Simulation summary

orthorhombic BaPb3S4 (Cmmm) by DFT (PBEsol) → isotropic shear modulus μ (Hill approximation) 28.42 GPa, E_VRH 72.95 GPa, Voigt-Reuss-Hill Poisson ratio ν_VRH 0.283, speed of sound (longitudinal, polycrystalline) 3.725 km s⁻¹, speed of sound (shear waves, polycrystal) 2.048 km s⁻¹
Ta2Ga (P63/mmc) by DFT-LDA → formation energy from the elements -0.14 eV atom⁻¹